Computed values

We ran r²SCAN on r²SCAN+rVV10 geometries on a surface Mo atom (bonded to 10 Mo, and to 2 C and Mo of the adsorbate; 0.1 Å above the adsorbate-free surface's top heavy atom) beside intact adsorbed Mo(CO)6 on Mo(110) (clean surface) (at a coverage of 0.89/nm²) (remark: partly dissociated, with a bond stretched by over 18%) and found that its ground-state QTAIM charge of Mo is 0.47 e and its q_Bader(Mo) with the core hole (hole charge included) is 0.00 e.